DFT results

## MgBr2·6H2O in C2/m, gap: G0W0
the Bethe-Salpeter equation (on r2SCAN's bands) results
E_b^BSE (lowest singlet exciton): 0.951 eV
energy of the first bright exciton relative to the lowest singlet exciton: 0.000 meV
offset above S_1 of the lowest singlet exciton that is not optically dark: 0.000 meV
total oscillator strength of the first bright excitonic transition: 1.51 per nm³
oscillator strength f of the lowest-energy bright exciton, maximized over light polarization: 4.5 per nm³
ΔE_ST: 146.2 meV

## Ca3YCoHf6Ti5O28 in P1
the Bethe-Salpeter equation (on r2SCAN's bands) results
E_b^BSE (lowest singlet exciton): 1.825 eV
offset above S_1 of the lowest singlet exciton that is not optically dark: 1825 meV
ΔE_ST: 672.5 meV

## In2RhTa3O6F12 in P-3, trigonal
the Bethe-Salpeter equation (on r2SCAN's bands) results
E_b^BSE (lowest singlet exciton): 3.850 eV
ΔE_ST: 606.9 meV
oscillator strength f of the lowest-energy bright exciton, maximized over light polarization: 0.2 per nm³
total oscillator strength of the first bright excitonic transition: 0.15 per nm³
offset above S_1 of the lowest singlet exciton that is not optically dark: 3045 meV
energy of the first bright exciton relative to the lowest singlet exciton: 3045 meV

## BaNb2O6 in Pbam
the Bethe-Salpeter equation (on r2SCAN's bands) results
E_b^BSE (lowest singlet exciton): 0.570 eV
energy of the first bright exciton relative to the lowest singlet exciton: 0.000 meV
offset above S_1 of the lowest singlet exciton that is not optically dark: 0.000 meV
total oscillator strength of the first bright excitonic transition: 0.34 per nm³
oscillator strength f of the lowest-energy bright exciton, maximized over light polarization: 1.0 per nm³
ΔE_ST: 31.7 meV

## rubidium zinc bromide Rb2ZnBr4 in P21/m, monoclinic
the Bethe-Salpeter equation (on r2SCAN's bands) results
E_b^BSE (lowest singlet exciton): 0.782 eV
energy of the first bright exciton relative to the lowest singlet exciton: 0.000 meV
offset above S_1 of the lowest singlet exciton that is not optically dark: 0.000 meV
total oscillator strength of the first bright excitonic transition: 1.43 per nm³
oscillator strength f of the lowest-energy bright exciton, maximized over light polarization: 4.3 per nm³
ΔE_ST: 349.2 meV

## Sn(NH3)BrCl in Cm, monoclinic
the Bethe-Salpeter equation (on r2SCAN's bands) results
E_b^BSE (lowest singlet exciton): 0.673 eV
energy of the first bright exciton relative to the lowest singlet exciton: 0.000 meV
offset above S_1 of the lowest singlet exciton that is not optically dark: 0.000 meV
total oscillator strength of the first bright excitonic transition: 6.54 per nm³
oscillator strength f of the lowest-energy bright exciton, maximized over light polarization: 19.6 per nm³
ΔE_ST: 454.9 meV

## triclinic CaGe2O5
the Bethe-Salpeter equation (on r2SCAN's bands) results
E_b^BSE (lowest singlet exciton): 0.402 eV
ΔE_ST: 90.7 meV
offset above S_1 of the lowest singlet exciton that is not optically dark: 332 meV
energy of the first bright exciton relative to the lowest singlet exciton: 332 meV

## Na2MgNb4O8 in R-3m, gap: G0W0
the Bethe-Salpeter equation (on r2SCAN's bands) results
E_b^BSE (lowest singlet exciton): 0.276 eV
E(first bright exciton) − E(S_1): 34 meV
offset above S_1 of the lowest singlet exciton that is not optically dark: 34 meV
total oscillator strength of the first bright excitonic transition: 2.00 per nm³
oscillator strength f of the lowest-energy bright exciton, maximized over light polarization: 3.0 per nm³
ΔE_ST: 80.8 meV